[r²SCAN] hexagonal Na3Pt2AuPb3 intermetallic (#189), NSP calculation: E_f = -0.28 eV atom⁻¹
[r²SCAN+rVV10] VIBr2 (Ama2) (remark: the magnetic order is undecided): site magnetic moment (max.) = 1.86 Bohr magnetons, magnetic polarization J = 0.19 T, absolute spin polarisation at the Fermi level = 100 %, min(E_non-FM) − E_FM = 2.4 meV per magnetic atom